Task: estimate the LAK ΔSCF on r²SCAN geometries result for a Ga atom (neighbours O at 1.80, 1.83 and 1.90 Å; H at 1.58 Å; nearest metal In at 2.95 Å; 1.58 Å from the defect) at an O vacancy holding one H (charge +1; as H on metal; the missing O was bonded to 2 In and 1 Ga; nearest metals Ga at 1.9 Å, In at 2.1 Å, In at 2.5 Å, Ga at 3.5 Å and In at 3.5 Å) in a-InGaZnO$_4$ model prepared by cooling at 270 K/ps (remark: not checked against measurements; a learned potential made the glass; without the cell's charged background, about 0.2 eV higher per unit of positive charge).
Answer: Ga 2p chemical shift in binding energy, referenced to the average of all Ga sites in the defect-free film 0.12 eV

Q: What does PBEsol ΔSCF on r²SCAN geometries give for Sb incorporated on the N sublattice (SbN) in wurtzite gallium nitride in P6$_3$mc (charge 0, atom: Ga with 3 N at 1.94 Å and 1 Sb at 2.37 Å, 2.4 Å from the defect) (remark: such values missed their lab check, which had only other elements)?
A: The binding-energy shift of the Ga 2p photoemission peak from its position in the defect-free material is -0.14 eV.

Q: What does HSE06 ΔSCF on r²SCAN geometries give for a Ga atom (neighbours O at 1.81, 1.85, 1.88 and 1.89 Å; nearest metal Ga at 3.00 Å; 2.45 Å from the defect) at an O vacancy (charge +2; the missing O was bonded to 2 Ga; nearest metals Ga at 2.4 Å, Ga at 2.7 Å, Ga at 3.0 Å, Ga at 3.3 Å and Ga at 3.5 Å) in a-Ga$_2$O$_3$ (remark: not checked against measurements; a learned potential made the glass; without the cell's charged background, about 0.2 eV higher per unit of positive charge)?
A: The Ga 2p chemical shift in binding energy, referenced to the average of all Ga sites in the defect-free film is 0.79 eV.

Task: estimate the HSE06 ΔSCF on r²SCAN geometries result for a Ga atom (with a share of the trapped electrons; neighbours O at 1.88, 1.91 and 2.01 Å; nearest metal Ga at 2.64 Å; 1.57 Å from the defect) at an O vacancy (charge 0; the missing O was bonded to 3 Ga; nearest metals Ga at 1.6 Å, Ga at 1.6 Å, Ga at 2.3 Å, Ga at 3.3 Å and Ga at 3.7 Å) in amorphous oxide of Ga and Zn in the atomic ratio 5:1 (remark: not checked against measurements; a learned potential made the glass).
Answer: Ga 2p chemical shift in binding energy, referenced to the average of all Ga sites in the defect-free film -0.47 eV

Task: estimate the r²SCAN ΔSCF result for a Ga atom (neighbours O at 1.83, 1.86 and 1.92 Å; H at 1.56 Å; nearest metal Zn at 2.85 Å; 1.56 Å from the defect) at interstitial H (charge -1; as H on metal; nearest metals Ga at 1.6 Å, Zn at 2.6 Å, Zn at 2.9 Å, Zn at 3.0 Å and Zn at 3.0 Å) in amorphous oxide with a metal composition of In:Ga:Zn = 1:1:4 (remark: not checked against measurements; a learned potential made the glass; usually not the lowest form at this charge; without the cell's charged background, about 0.2 eV higher per unit of positive charge).
Answer: Ga 2p chemical shift in binding energy, referenced to the average of all Ga sites in the defect-free film -0.07 eV